Calculated properties

According to r²SCAN+rVV10, C4H4BaO6 [P21/c] has a calculated energy gap of 5.04 eV. At the DFT (r2SCAN) level, Zn3Sn [P-1] shows a width of the hyperbolic frequency range of 0.00 eV and a mean ε2 over 800–2500 nm (interband only, no Drude term) of 76.